Simulation summary

| compound | case | method | remark | C 1s core ionization energy (relative to the vacuum level of the surface with no adsorbate, calibrated using one experimental peak) [eV] |
|---|---|---|---|---|
| amorphous HfO2 with 6.7 F atoms/nm² | C atom (bonded to 3 H and N; one of 4 alike) of intact adsorbed SiMe2(NMe2)2, 0.84 nm⁻² coverage | r2SCAN ΔSCF on r2SCAN+rVV10 geometries | its lab check passed, but had no case like this; one small patch, and a learned potential made the glass; the surface is metastable, as it has a lower form | 291.72 |